compound  space group  case  method  result
Ca4As2ClI  R-3m  -  DFT (r2SCAN)  static permittivity 13
cubic MnFe7  Fm-3m  -  AM05+SOC  net moment 2.7 μB/atom
Cu2HgGeS2Te2  C2  +2% biaxial strain in the (010) plane, other dimensions held  HISS  calculated band gap 1.1 eV
rhombohedral Hf3Sb2  R-3m  -  DFT-PBEsol  volume 23 Å³/atom